Task: estimate the harmonic transition-state theory on RPBE//rev-vdW-DF2 result for the reaction RuO(tmm)* → RuO* + tmm* on Ru(0001) (tmm: trimethylenemethane).
Answer: log10 of the forward rate constant in s⁻¹ (200 °C) 7.9, log10 of the forward rate constant in s⁻¹ (300 °C) 8.9, log10 of the forward rate constant in s⁻¹ (400 °C) 9.6 and log10 of the backward rate constant in s⁻¹ (300 °C, per site at unit coverages) 5.8

Task: estimate the BEEF-vdW on rescaled rev-vdW-DF2 geometries result for substitutional Ru at a site 2.2 Å below the Nb(110) surface (remark: the same calculation in rev-vdW-DF2 missed its lab check on pure metals).
Answer: substitution energy (Ru taken from solid Ru, Nb returned to solid Nb) -0.70 eV and segregation energy (from the like site 4.6 Å deep, negative if this site is favored) 0.37 eV

Task: estimate the r2SCAN+rVV10 result for one triplet O2 molecule in hydrogenated amorphous silicon nitride (SiN:H) with 20% H (modelled as Si44N62H26) (remark: not checked against measurements; the glass is a bond-switching model; the search can miss sites where the gas takes an electron or reacts).
Answer: solution energy at the lowest site (from the free gas, negative if bound, median over 5 cells) -0.07 eV and solution energy at the lowest site with zero-point energy (from the free gas, negative if bound, median over 5 cells) -0.03 eV

Task: estimate the LAK on r2SCAN geometries result for an In atom (neighbours O at 2.06, 2.07, 2.11 and 2.20 Å; nearest metal Zn at 3.11 Å; 2.26 Å from the defect) at an O vacancy (charge +1; the missing O was bonded to 2 In and 1 Ga; nearest metals In at 1.6 Å, In at 2.3 Å, Ga at 2.8 Å, Zn at 3.3 Å and Ga at 3.4 Å) in In-Ga-Zn oxide (amorphous, 1:3:2 metal atomic ratio) (remark: a learned potential made the glass; this form is never the stable one in HSE06).
Answer: net s spin on the atom (in its PAW sphere) 0.012 electrons, net p spin on the atom (in its PAW sphere) 0.027 electrons and net d spin on the atom (in its PAW sphere) 0.009 electrons

Task: estimate the r2SCAN meta-GGA result for substitutional P on the Si site (PSi) in sinoite (disilicon dinitride oxide) (charge -1, atom: N with 2 Si at 1.73 to 1.74 Å and 1 P at 1.76 Å, 1.7 Å from the defect).
Answer: Bader charge of N (ground state) -2.21 e and change in the Bader charge of N (from the perfect crystal) 0.10 e

Task: estimate the optB88-vdW//rev-vdW-DF2 result for the reaction Rh(PF3)3* → Rh(PF3)2* + PF3* on Si-terminated MnP-type RhSi(011) (axes b < a < c) (remark: this method puts whole depositions too far uphill).
Answer: reaction energy (each species adsorbed separately) -0.36 eV

Task: estimate the transition-state theory on r2SCAN+rVV10 result for the reaction O-H* + SiMe2(NMe2)2 → O-SiMe2(NMe2)* + HNMe2 (SiMe2(NMe2)2 = bis(dimethylamino)dimethylsilane) on O-covered TiN(111) (1 ML O in the sites the next N layer would occupy), 1/3 of the O carrying H (0.93 nm² cell, gas at 10 Pa) (remark: this method missed its lab check on sticking probabilities; from a constrained structure, not a true saddle; with estimated vibrations).
Answer: Arrhenius activation energy of the reaction from the adsorbed state (250 °C) 1.55 eV, log10 of the prefactor of the reaction from the adsorbed state in s⁻¹ (250 °C) 13.2, log10 of the rate constant of the reaction from the adsorbed state in s⁻¹ (250 °C) -1.8 and log10 of the reaction probability per collision (250 °C) -9.7

Q: What does LC-ωPBE-D3(BJ)/SMD//B3LYP-D4 with no outer waters give for the aqueous conversion of [Ga(C3H2O4)(H2O)4]⁺ (octahedral, singlet, ligand bound by 2 carboxyl O) to [Ga(C3H3O4)(OH)(H2O)4]⁺ (octahedral, singlet, ligand bound by 1 carboxyl O, protonated at carboxyl O) (balanced by liquid water; ligand, in any protonation state: malonate) (remark: not checked against measurements)?
A: The standard Gibbs energy change at 25 °C is 22.3 kJ/mol.